When Sc5Te in P4/mmm is calculated with r2SCAN meta-GGA, the Sc 3d PDOS per atom integrated over occupied states is 1.9, the DOS-weighted average of E − E_F over occupied Sc 3d states is -0.97 eV, the Te 5s PDOS per atom integrated over occupied states is 1.7, the DOS-weighted average of E − E_F over occupied Te 5s states is -12.64 eV, the Te 5p PDOS per atom integrated over occupied states is 4.6 and the DOS-weighted average of E − E_F over occupied Te 5p states is -4.41 eV.

We ran r2SCAN meta-GGA on Mo2As3 in C2/m and found that its Mo 4d PDOS per atom integrated over occupied states is 5.4, its DOS-weighted average of E − E_F over occupied Mo 4d states is -2.70 eV, its As 4s PDOS per atom integrated over occupied states is 1.6, its DOS-weighted average of E − E_F over occupied As 4s states is -11.32 eV, its As 4p PDOS per atom integrated over occupied states is 3.3 and its DOS-weighted average of E − E_F over occupied As 4p states is -3.64 eV.

We ran r2SCAN meta-GGA on monoclinic Ba5PtN in C2/c and found that its Ba 5p PDOS per atom integrated over occupied states is 6.0, its DOS-weighted average of E − E_F over occupied Ba 5p states is -14.21 eV, its Pt 5d PDOS per atom integrated over occupied states is 9.6, its DOS-weighted average of E − E_F over occupied Pt 5d states is -2.88 eV, its N 2p PDOS per atom integrated over occupied states is 4.7 and its DOS-weighted average of E − E_F over occupied N 2p states is -1.88 eV.

When tetragonal TiCoIr6 in P4/mmm is calculated with r2SCAN meta-GGA, the Ti 3d PDOS per atom integrated over occupied states is 2.9, the DOS-weighted average of E − E_F over occupied Ti 3d states is -2.69 eV, the Co 3d PDOS per atom integrated over occupied states is 7.6, the DOS-weighted average of E − E_F over occupied Co 3d states is -3.05 eV, the Ir 5d PDOS per atom integrated over occupied states is 7.9 and the DOS-weighted average of E − E_F over occupied Ir 5d states is -3.50 eV.

We ran r2SCAN meta-GGA on tetragonal CaZnGa3 in I4mm and found that its Zn 3d PDOS per atom integrated over occupied states is 9.9, its DOS-weighted average of E − E_F over occupied Zn 3d states is -7.82 eV, its Ga 4s PDOS per atom integrated over occupied states is 1.2, its DOS-weighted average of E − E_F over occupied Ga 4s states is -6.49 eV, its Ga 4p PDOS per atom integrated over occupied states is 2.6 and its DOS-weighted average of E − E_F over occupied Ga 4p states is -3.41 eV.

We ran r2SCAN+rVV10 on monoclinic RbKWS4 in P21/m and found that its Rb 4p PDOS per atom integrated over occupied states is 6.0, its centre of gravity of the occupied Rb 4p states with respect to the top of the valence band is -9.95 eV, its K 3p PDOS per atom integrated over occupied states is 6.0, its centre of gravity of the occupied K 3p states with respect to the top of the valence band is -12.78 eV, its W 5d PDOS per atom integrated over occupied states is 4.6 and its S 3p PDOS per atom integrated over occupied states is 4.7.

We ran r2SCAN meta-GGA on orthorhombic La5In in Cmmm and found that its In 5p PDOS per atom integrated over occupied states is 2.1 and its DOS-weighted average of E − E_F over occupied In 5p states is -1.28 eV.

We ran r2SCAN meta-GGA on Sc5Zn2Ga5 in Immm and found that its Sc 3d PDOS per atom integrated over occupied states is 1.9, its DOS-weighted average of E − E_F over occupied Sc 3d states is -1.74 eV, its Zn 3d PDOS per atom integrated over occupied states is 9.9, its DOS-weighted average of E − E_F over occupied Zn 3d states is -7.75 eV, its Ga 4s PDOS per atom integrated over occupied states is 1.2 and its DOS-weighted average of E − E_F over occupied Ga 4s states is -6.81 eV.

We ran r2SCAN meta-GGA on Li3CeS3 in R-3 and found that its Ce 5d PDOS per atom integrated over occupied states is 1.8, its Ce 4f PDOS per atom integrated over occupied states is 1.2, its centre of gravity of the occupied Ce 4f states with respect to the top of the valence band is -0.35 eV, its S 3p PDOS per atom integrated over occupied states is 5.0 and its centre of gravity of the occupied S 3p states with respect to the top of the valence band is -3.21 eV.

When monoclinic C10H8HgI2N2S2 in C2/c is calculated with r2SCAN+rVV10, the N 2p PDOS per atom integrated over occupied states is 3.7, the centre of gravity of the occupied N 2p states with respect to the top of the valence band is -4.24 eV, the H 1s PDOS per atom integrated over occupied states is 0.7, the centre of gravity of the occupied H 1s states with respect to the top of the valence band is -5.99 eV, the Hg 5d PDOS per atom integrated over occupied states is 9.9 and the centre of gravity of the occupied Hg 5d states with respect to the top of the valence band is -5.45 eV.

We ran r2SCAN+rVV10 on tetragonal La4Rh3Bi8 in P-4m2 and found that its La 5d PDOS per atom integrated over occupied states is 2.1, its La 4f PDOS per atom integrated over occupied states is 0.2, its DOS-weighted average of E − E_F over occupied La 4f states is -1.54 eV, its Rh 4d PDOS per atom integrated over occupied states is 8.4, its DOS-weighted average of E − E_F over occupied Rh 4d states is -2.43 eV and its Bi 6s PDOS per atom integrated over occupied states is 1.7.

When triclinic V2Ni5Ir2 in P-1 is calculated with r2SCAN meta-GGA, the V 3d PDOS per atom integrated over occupied states is 3.9, the DOS-weighted average of E − E_F over occupied V 3d states is -2.40 eV, the Ni 3d PDOS per atom integrated over occupied states is 8.8, the DOS-weighted average of E − E_F over occupied Ni 3d states is -2.05 eV, the Ir 5d PDOS per atom integrated over occupied states is 8.0 and the DOS-weighted average of E − E_F over occupied Ir 5d states is -3.83 eV.

When tetragonal Cs2YbMgAs2 in P-4m2 is calculated with r2SCAN+rVV10, the Cs 5p PDOS per atom integrated over occupied states is 5.9, the centre of gravity of the occupied Cs 5p states with respect to the top of the valence band is -10.88 eV, the Yb 5d PDOS per atom integrated over occupied states is 1.9, the Yb 4f PDOS per atom integrated over occupied states is 13.8, the centre of gravity of the occupied Yb 4f states with respect to the top of the valence band is -0.06 eV and the As 4s PDOS per atom integrated over occupied states is 1.6.

We ran r2SCAN+rVV10 on triclinic CuAsO2 in P-1 and found that its Cu 3d PDOS per atom integrated over occupied states is 9.6, its centre of gravity of the occupied Cu 3d states with respect to the top of the valence band is -1.77 eV, its As 4s PDOS per atom integrated over occupied states is 1.4, its centre of gravity of the occupied As 4s states with respect to the top of the valence band is -9.09 eV, its As 4p PDOS per atom integrated over occupied states is 1.7 and its centre of gravity of the occupied As 4p states with respect to the top of the valence band is -5.73 eV.

When Cs2RbKV2O7 in C2/m is calculated with r2SCAN meta-GGA, the Cs 5p PDOS per atom integrated over occupied states is 5.9, the centre of gravity of the occupied Cs 5p states with respect to the top of the valence band is -6.17 eV, the Rb 4p PDOS per atom integrated over occupied states is 6.0, the centre of gravity of the occupied Rb 4p states with respect to the top of the valence band is -9.04 eV, the K 3p PDOS per atom integrated over occupied states is 6.0 and the centre of gravity of the occupied K 3p states with respect to the top of the valence band is -11.51 eV.

When monoclinic Y2ZnSi2 in C2/m is calculated with r2SCAN meta-GGA, the Y 4d PDOS per atom integrated over occupied states is 2.3, the DOS-weighted average of E − E_F over occupied Y 4d states is -2.16 eV, the Zn 3d PDOS per atom integrated over occupied states is 9.9, the DOS-weighted average of E − E_F over occupied Zn 3d states is -7.85 eV, the Si 3p PDOS per atom integrated over occupied states is 3.2 and the DOS-weighted average of E − E_F over occupied Si 3p states is -3.02 eV.